HSE06 gives HfO16Po7 (#15) a calculated band gap E_g of 3.39 eV. HSE06 gives S6ScTa3 (#155) a calculated band gap E_g of 0.52 eV. r2SCAN+rVV10 gives AlAs3In3LiSe2 (#44) a calculated band gap E_g of 1.02 eV. HSE06 predicts that Cl6K2Th (#189) has a calculated band gap E_g of 5.27 eV. r²SCAN predicts that LiAgSb (F-43m) has a calculated band gap E_g of 0.00 eV. HSE06 gives AlNbO3 (#187) a calculated band gap E_g of 2.19 eV. r²SCAN gives CoO6Rh3 (#146) a calculated band gap E_g of 0.89 eV. Experimentally, O2Sn (P42/mnm) has a band gap of 3.6 eV (bulk). TASK gives O2Sn (#60) a calculated band gap E_g of 2.83 eV. r2SCAN+rVV10 predicts that TaZn3 (#221) has a calculated band gap E_g of 0.00 eV. HSE06 gives OSi3Y (#164) a calculated band gap E_g of 1.23 eV. rev-vdW-DF2 gives BaCsLaTe7 (#63) a calculated band gap E_g of 0.00 eV. DD-r2SCANH gives K2O5Ti2 (#12) a calculated band gap E_g of 6.62 eV. As measured, Bi3Rh (Pnma) has a band gap of 0 eV (NiB3 type, orthorhombic, a metal, no gap). vdW-DF-cx predicts that Bi3Rh (#62) has a calculated band gap E_g of 0.00 eV. HSE06 predicts that (NF3)(CF4) (Pc) has a calculated band gap E_g of 9.26 eV. HSE06 gives Ga2O9Tb4 (#14) (remark: 4f levels left out) a calculated band gap E_g of 5.20 eV. r2SCANh gives O9Ta2V4 (#158) a calculated band gap E_g of 1.61 eV.